DFT results

Ba₂MgAu (space group P4/mmm, #123) by r2SCAN meta-GGA -> reflectance at a wavelength of 450 nm 49 %, reflectance at a wavelength of 550 nm 52 %, reflectance at a wavelength of 633 nm 41 %, reflectance at a wavelength of 650 nm 41 %